Simulation summary

4H-SiC, magnesium at the carbon position, magnesium shifted off the quasicubic carbon position in the 4H phase, relaxed geometry, net charge +2, 2 unpaired electrons by DFT-r2SCAN → on-site force constant of Mg along the softest direction 6.4 eV/Å², Mg self-force constant in the principal direction of intermediate stiffness 6.4 eV/Å², largest eigenvalue of the on-site force-constant matrix of Mg 19.2 eV/Å²
cubic GaP, magnesium at the gallium position, q = -1 by DFT-r2SCAN → diagonal element of the isotropic on-site force-constant matrix of Mg 8.5 eV/Å²
zinc-blende InP (space group F-43m), Mg on In's site, charge -1 by DFT-PBEsol → diagonal element of the isotropic on-site force-constant matrix of Mg 6.5 eV/Å²
ZnInGaO₄ (space group R3m), magnesium at the zinc position, ordered structure, neutral charge state by DFT-r2SCAN → on-site force constant of Mg along the softest direction 10.7 eV/Å², Mg self-force constant in the principal direction of intermediate stiffness 13.1 eV/Å², largest eigenvalue of the on-site force-constant matrix of Mg 13.1 eV/Å²
C (space group Fd-3m), Mg on C's site, charge -2 by DFT-HSE06 (remark: from a small supercell, whose images affect the defect strongly) → diagonal element of the isotropic on-site force-constant matrix of Mg 33.9 eV/Å²
beta-Si₃N₄, magnesium at the silicon position, neutral charge state, spin magnetic moment 2 μB by DFT-r2SCAN (remark: the force constants are rough; sensitive to a small gap between the defect's levels) → on-site force constant of Mg along the softest direction 13.2 eV/Å², Mg self-force constant in the principal direction of intermediate stiffness 16.9 eV/Å², largest eigenvalue of the on-site force-constant matrix of Mg 21.2 eV/Å²
α-BeO, magnesium at the beryllium position, q = -2 by DFT-HSE06 → on-site force constant of Mg along the softest direction 17.2 eV/Å², Mg self-force constant in the principal direction of intermediate stiffness 19.3 eV/Å², largest eigenvalue of the on-site force-constant matrix of Mg 26.8 eV/Å²